compound; system; functional; remark; net Si gain per ALD cycle at a substrate temperature of 200 °C [atoms/nm²]
plasma-free, thermal ALD of TiSi2 on the Si-terminated (111) face of its C54 polymorph, dosing TiCl4 before SiH2I2; doses: 10 Pa for 2 s then 100 Pa for 10 s, with 5 s purges; a mean-field microkinetic model on rev-vdW-DF2 (worse than guessing on published processes); "this model missed its lab check; some by-products' volatility is assumed; saturation is unsure, as dense layers rebuild the surface; no growth of TiSi2; that may be false, as this functional puts deposition too far uphill"; 0.0050